Computed values

Q: What does r2SCAN+rVV10 give for the neutral point defect V_Mg (site 2 of 3) in In6 Mg6 Sr1 (C2/m, #12) (26 atoms per supercell)?
A: The density of states within about 0.4 eV of the Fermi energy is 0.396 states/eV per atom.

Task: estimate the DFT (LDA) result for the Au1 In4 Ir1 Sr2(010) surface (Amm2, #38) (9.0-Å-thick slab).
Answer: work function 3.30 eV

Q: What does DFT (r2SCAN) give for the Mg1 Ru2 Ta1(110) surface (Fm-3m, #225) (8.8-Å-thick slab)?
A: The work function is 4.46 eV.

Q: What does HISS give for the point defect Sc_Al (site 1 of 2) in D022 titanium trialuminide (I4/mmm, #139) (1 out of 27)?
A: The density of states within about 0.4 eV of the Fermi energy is 0.373 states/eV per atom.

Q: What does hybrid DFT (HSE06) give for Pd3 Ta1 (P2_1/m, #11)?
A: The density of states within about 0.4 eV of the Fermi energy is 0.328 states/eV per atom.

Task: estimate the hybrid DFT (HSE06) result for Ca2 O3 Y1 (C2/m, #12).
Answer: density of states within about 0.4 eV of the Fermi energy 0.163 states/eV per atom

Q: What does DFT (r2SCAN) give for the Cu1 Fe2 Ni3(110) surface (P4/mmm, #123) (7.0-Å-thick slab)?
A: The surface formation energy is 2.38 J/m2.

Q: What does DFT-PBEsol give for the (101) surface of Ba4Mg3 (I4/mmm) (4.2 Å film)?
A: The mean NN distance is 3.639 angstrom, the extent of the slab's atomic coordinates along the surface normal is 4.783 angstrom and the separation of the closest pair of atoms is 3.272 angstrom.